α-diarsenic tritelluride (100) (space group C2/m)
functional: r2SCAN+rVV10
surface energy: 0.21 J/m²

KNaBa2B12Se2 (space group C2221)
functional: r²SCAN
mean surface energy of the equilibrium shape: 0.73 J/m²
share of the equilibrium shape on its main form of face: 66 %
flatness of the equilibrium shape: 3.44